First-principles data

| Crystal | Symmetry | Functional | Result |
|---|---|---|---|
| Zn3MnS4 | P3m1, no. 156 | HSE06 hybrid DFT | theoretical band gap 3.44 eV |
| Sr2Nb2O7(010) | Cmcm, no. 63 | r2SCAN meta-GGA | surface formation energy 0.51 J/m² |